First-principles data

Calculations on substitutional Re in molybdenum (Mo) (12.5% Re-doped) with GGA-PBE yield a N(E) within ~0.4 eV of E<sub>F</sub> of 0.745 states/eV per atom.
With GGA-PBE, we obtain for W incorporated on the Ti sublattice in B2 TiRu (space group Pm-3m, No. 221) (25% W-doped) (remark: doubtful) a N(E) within ~0.4 eV of E<sub>F</sub> of 0.837 states/eV per atom.
With LDA, we obtain for a neutral Ni-on-Zr antisite in ZrNi<sub>2</sub> (space group Fd-3m, No. 227) (24-atom host supercell) a N(E) within ~0.4 eV of E<sub>F</sub> of 0.931 states/eV per atom.
With r²SCAN, we obtain for a neutral H interstitial defect in PbCdTe<sub>2</sub> (space group R-3m, No. 166) (28-atom host supercell) a N(E) within ~0.4 eV of E<sub>F</sub> of 0.121 states/eV per atom.
Calculations on Bi incorporated on the Sn sublattice in manganese metastannate (MnSnO<sub>3</sub>) (space group R3c, No. 161) (1 out of 8) with PW91 (remark: doubtful) yield a N(E) within ~0.4 eV of E<sub>F</sub> of 0.189 states/eV per atom and a spin polarisation near the Fermi level of -30.68 %.
With GGA-PBEsol, we obtain for Si incorporated on the Ge sublattice in MnP-type palladium monogermanide (space group Pnma, No. 62) (25% Si-doped) a N(E) within ~0.4 eV of E<sub>F</sub> of 0.284 states/eV per atom.
With GGA-PBEsol, we obtain for a neutral W vacancy in delta-WN (space group P-6m2) (36-atom cell) a N(E) within ~0.4 eV of E<sub>F</sub> of 0.424 states/eV per atom.
Calculations on a neutral missing Zr atom (site 1 of 2) in ordered Hf<sub>0.2</sub>Zr<sub>0.8</sub>N (space group C2/m, No. 12) (30-atom host supercell) with GGA-PBE yield a N(E) within ~0.4 eV of E<sub>F</sub> of 0.258 states/eV per atom.